AuSb2 in Pa-3 / PET-OMAD-S (machine-learned potential) / Voigt–Reuss–Hill shear modulus 24.19 GPa / polycrystalline Young's modulus (Hill) 66.03 GPa / C11 120.8 GPa / C12 62.00 GPa / C44 21.22 GPa / ν (Hill average) 0.365
BInPSb in R3m / PET-MAD-S 1.6 (machine-learned potential) / C44 40.93 GPa / ν (Hill average) 0.242 / estimated Vickers hardness (empirical correlation) 7.245 GPa / isotropic aggregate VP 5.153 km/s / polycrystalline transverse sound velocity 3.005 km/s / elastic Debye temperature θD 355.5 K
InN4Sc2Y in Cmmm / HSE06 / calculated electronic band gap 1.8 eV
BCLi in P63/mmc, ε_[1-100] = +0.5%, uniaxial / PBE / calculated electronic band gap 0.8 eV